zinc blende boron monophosphide, N_i defect, defect charge of +1 by HSE06 (partly with r2SCAN force constants) + T-matrix (remark: not checked against measurements; from a small supercell, whose images affect the defect strongly) → first (lowest) phonon-scattering resonance frequency, from phase shifts, whether sharp or broad 6.1 THz
AlN (aluminium nitride), Re_Al defect, total spin moment of 4 μB in the 0 charge state and 5 μB in the -1 charge state, with a metastable structure in the 0 charge state by HISS (remark: such values missed their lab check) → reorganisation energy λ for q = 0, starting at the q = -1 equilibrium geometry 0.95 eV, Huang–Rhys factor in charge state 0, starting from the geometry of charge state -1 33, effective phonon frequency ħΩ for charge state 0 in the 0/-1 configuration coordinate diagram 24 meV, reorganisation energy λ for q = -1, starting at the q = 0 equilibrium geometry 1.00 eV, Huang–Rhys factor in charge state -1, starting from the geometry of charge state 0 33, effective phonon frequency ħΩ for charge state -1 in the 0/-1 configuration coordinate diagram 25 meV
monoclinic hafnium(IV) oxide, H_i–Y_Hf pair, N↑ − N↓ equivalent to 1 μB at q = +1 and 0 μB at q = 0 by HISS + one-dimensional multiphonon theory with HSE06 coupling (remark: the host also self-traps holes; from an extrapolated curve; near or past the s-wave limit, so it only shows fast capture; such values missed their lab check badly, and real capture can be far faster) → hole trapping cross-section at room temperature, direct multiphonon mechanism, trap charge 0 before capture 1.3e-14 cm²
cubic Y2O3 in Ia-3, Al on Y's site next to interstitial O, charge -2, C1 symmetry, local vibrational mode: the 5th highest of 5 by r2SCAN (remark: its lab check passed, but had no case like this; may lie within the host's longitudinal optical band) → wave number within the harmonic approximation 641 cm^-1, harmonic frequency ω with the defect oxygen atom labeled as ¹⁸O instead of ¹⁶O 635 cm^-1
fluorinated wurtzite ZnO(0001), with 5.6 bridging F per nm², surface Zn atom (bonded to 3 O, and to O of the adsorbate; 1.2 Å below the adsorbate-free surface's top heavy atom; one of 2 alike) beside reacted acetic acid (split into C2H3O2 (on Zn) and H (on F)), surface coverage 0.92 nm⁻² by PBEsol ΔSCF on r2SCAN+rVV10 geometries (remark: its lab check passed, but had no case like this; the slab has an unscreened polarization field; the slab's own field lowers the top's lines by roughly 0.2 eV against the substrate's; its calibration, in a metal, may not carry over; other products may be lower) → Zn 2p3/2 core-level binding energy (CLBE, from the surface's pre-adsorption vacuum level, aligned to one measured peak) 1026.74 eV
surface reaction SiI3N(CH3)2(ads) → SiI2N(CH3)2(ads) + I(ads) on ScSi(010) with mixed Sc/Si termination (c < a < b) by optB88-vdW//rev-vdW-DF2 (remark: the same calculation in rev-vdW-DF2 missed its lab check; it probably has a faster way to split; no saddle, as the path falls straight to the products; a reactant or product has no intact minimum) → apparent barrier along the proposed path, referenced to the gas-phase reactant -1.50 eV
InP (indium monophosphide), As_i defect, uncharged, spin moment 1 μB per defect, 1e20 defects per cm³ by r2SCAN + T-matrix and Boltzmann transport (remark: this method missed its lab check; leaves out scattering by the defect's spin or reorientation; its structure depends on the supercell's size) → κph at room temperature for a 20 nm phonon-boundary scattering length 3.26 W/(m·K), κph at room temperature for a 100 nm phonon-boundary scattering length 6.11 W/(m·K), κph at room temperature for a 1000 nm phonon-boundary scattering length 9.74 W/(m·K)
Langmuir–Hinshelwood step cyclo[C(CH2CH)CHCHCHCH](a) + O(a) → cyclo[C(CH2C)CHCHCHCH](a) + OH(a) over Ir(100) by r2SCAN+rVV10//rev-vdW-DF2 (remark: the same calculation in rev-vdW-DF2 missed its lab check; a lower minimum lies just before the saddle) → barrier height from the separately adsorbed reactants 0.49 eV
low-density amorphous InGaZnO4 (5.24 g/cm³), O atom (bonded to 1 In, 1 Ga and 1 Zn; 2.77 Å from the defect) at interstitial H (charge +1; as a hydroxyl; nearest metals Zn at 2.5 Å, Zn at 2.6 Å, Ga at 3.3 Å, Zn at 3.4 Å and In at 3.4 Å) by r2SCAN (remark: such values missed their lab check; a learned potential made the glass; includes a lasting rearrangement of the glass) → ¹⁷O quadrupolar coupling constant C_Q 5.52 MHz, EFG asymmetry parameter η 0.21
monoclinic gallium sesquioxide, Ta_Ga defect, charge +1, spin 1/2, on the Ga site with 6 O at a mean 2.00 Å, about Cs symmetry, nucleus: Ga with 4 O at 1.83 to 1.85 Å, 3.34 Å from the atom with the most spin, mean of 2 alike by HSE06 (remark: sensitive to the k-mesh; rough, as it's sensitive to the k-mesh; the isotropic part lacks core polarization) → ⁶⁹Ga principal hyperfine coupling constant (smallest in magnitude) 54.6 MHz, ⁶⁹Ga principal hyperfine coupling constant (second largest in magnitude) 55.2 MHz, gallium-69 hyperfine parameter along the principal axis of strongest coupling 61.1 MHz
4H-SiC in P63mc, S on C's site next to a vacancy of C, 4H polytype, charge +1, spin 1/2, on the hexagonal site of C and the quasi-cubic site of C, about Cs symmetry, nucleus: Si with 3 C at 1.88 to 1.91 Å, with the most spin, mean of 2 alike by HSE06 (remark: the isotropic part lacks core polarization) → Fermi-contact hyperfine coupling a for silicon-29 -222 MHz, anisotropic part b of the silicon-29 hyperfine interaction (where A∥ = a + 2b) -29.5 MHz
α-cristobalite SiO2(101) with a single-silanol density of 4.9 nm⁻², band of the bend of OH bonded to B (mixed with the Si-O stretch of O bonded to B and Si; B-O stretch of O bonded to B and Si; the higher in wavenumber of 2 such; one mode per cell) at the reacting site before the step B-O-H* + HfCl4 → B-O-HfCl3* + HCl (earlier: BCl3 binds at O-H and loses Cl as HCl, then H2O replaces the grafted group's Cl with OH, releasing HCl (twice)), lateral cell size 1.6 nm² by rev-vdW-DF2 (remark: not checked against measurements) → per-cell infrared absorption intensity for light polarized normal to the surface 76 km/mol
amorphous In-Ga-Zn oxide (In:Ga:Zn = 2:3:1), O atom (neighbours Ga at 1.86 Å (which has 4 O), Zn at 2.15 Å (5 O), In at 2.19 Å (5 O), In at 2.23 Å (6 O); 3.33 Å from the defect) at an O vacancy (charge 0; the missing O was bonded to 2 In and 2 Ga; nearest metals Ga at 1.7 Å, In at 1.9 Å, Ga at 2.6 Å, In at 2.7 Å and Ga at 3.6 Å), 1 eV broadening, energy scale calibrated to ZnO's measured peak by r2SCAN with half a core hole (remark: not checked against measurements; a learned potential made the glass) → oxygen K-edge photoabsorption cross section at peak 1 of 3 1.12 Mb, oxygen K-edge photoabsorption cross section at peak 2 of 3 0.78 Mb, σ_abs at the 3rd of 3 O K-edge peaks 0.47 Mb
unpassivated (0001) face of hexagonal La2O3, ordered monolayer of the amine C6H7N (R-NH2 → RNH2*, R = phenyl), areal density 2.99 nm⁻², 2-molecule supercell by rev-vdW-DF2 (remark: this kind of calculation missed its lab check; such tilts were far too large) → average chain tilt angle with respect to the surface normal 61.5 °
F-covered Ge(111) with one adatom bound to each topmost Ge, etch step H(g) → H (on the site's neighbour Ge), with the surface's Ge-Ge parted (the first reaction of H• near the Ge-Ge back bond of (*Ge)3GeF), periodic slab with a lateral area of 1.25 nm² by r2SCAN+rVV10 (remark: this method missed its lab check on barriers; another bond may react more easily; no saddle was found; semilocal DFT tends to lower or remove radicals' barriers) → Ea from the start of the path 0.00 eV
Sc-substituted m-phase HfO2 (P21/c) with a Sc cation fraction of 6.25% and a compensating O-vacancy fraction of 1.56%, lattice-matched to the polar phase's (111) plane under +1% biaxial strain, own minimum-energy orientation, cation disorder from a single Hf30Sc2O63 SQS by HSE06 on r2SCAN+rVV10 geometries (remark: not checked against measurements) → energy relative to the polar o-phase (Pca2_1) film 40.6 meV per formula unit
otherwise bare GaAs(110), reaction AsH2C(CH3)3(g) + Cl* → AsHC(CH3)3* + HCl(g) (exchange with a surface group; the molecule's H atom bonds to the surface group's Cl atom, and the rest of the molecule stays on the surface) at a surface Ga atom, H adsorbed on a neighbouring As atom, 1.35 nm² slab cell by r2SCAN+rVV10 (remark: not checked against measurements; no saddle was found) → activation barrier from the adsorbed state 1.86 eV
hydroxylated (-111) face of monoclinic-phase ZrO2 bearing 4.5 bridging OH groups per square nanometer, P atom (bonded to 3 H, and to Zr of the surface) of intact adsorbed PH3, surface coverage 0.75 nm⁻² by r2SCAN ΔSCF on r2SCAN+rVV10 geometries (remark: not checked against measurements) → XPS chemical shift of P 2p3/2 vs. P bonded to 3 H in PH3(g) -0.86 eV, initial-state component of the P 2p3/2 binding energy shift with respect to P coordinated by 3 H atoms in gaseous PH3 0.69 eV, core-hole screening part of the P 2p3/2 CLS relative to P coordinated to 3 H in an isolated PH3 molecule -1.55 eV
Pt substituted at the Ta position in non-crystalline Ta4N, average over sites by RPBE on r2SCAN geometries (remark: not checked against measurements; a learned potential made the glass) → energy of substitution with Pt and Ta chemical potentials taken from the bulk elements -0.25 eV
fluorinated α-phase Al2O3(0001) with 15.3 F per square nanometre, ligand transfer F* + TaCl5 → Cl* + TaFCl4, which hands Cl to a top Al atom (originally bonded to 3 O and 3 F), lateral cell area of 1.37 nm² by r2SCAN+rVV10 (remark: a surface atom is also pulled from its site; the product has a lower form) → zero-point energy correction to the reaction energy, from separated reactants to separated products -0.03 eV
amorphous GeSe, reaction Ge-Se + HF → Ge-F + H-Se of one molecule with one Ge-Se bond, at one 2.37 Å bond picked as typical, with the attacked Ge bonded to 2 Se and 2 Ge, and the leaving Se to 2 Ge at an angle of 107° to the bond by r2SCAN on r2SCAN+rVV10 geometries (remark: the same calculation in r2SCAN+rVV10 missed its lab check on reaction energies; a learned potential made the glass) → net reaction energy E_rxn (reference: molecule in vacuum and empty glass matrix, negative values favorable) 0.60 eV
MgO (magnesium monoxide), Au_Mg defect, charge -1, atom: Mg with 6 O at 1.93 to 2.12 Å, 4.3 Å from the defect by r2SCAN → ground-state q_Bader(Mg) 1.66 e, change in Mg Bader charge relative to the perfect crystal -0.01 e
Si3Ge (P-4m2) with Te on 3.12% of the Ge sites (3.8×10²⁰ cm⁻³), ordered alloy, periodic array of neutral dopants, at the undoped r2SCAN lattice, no spin-orbit coupling by TASK on r2SCAN geometries (remark: not checked against measurements) → Bloch character of the unfolded band at the Fermi energy 66 %, relative Te weight in the band's Fermi-surface states 9.4 %, Fermi-surface band character from the original atom on the dopant site, before substitution 1.1 %
HfC in Fm-3m, dissolved Re, rich limits set by the pure elements or spontaneous vacancies, ignoring other compounds by optB86b-vdW on r2SCAN geometries (remark: not checked against measurements) → Hf-rich equilibrium activation enthalpy of interstitial diffusion, with its most stable site as the zero of energy 8.10 eV, C-rich equilibrium activation enthalpy of interstitial diffusion, with its most stable site as the zero of energy 9.52 eV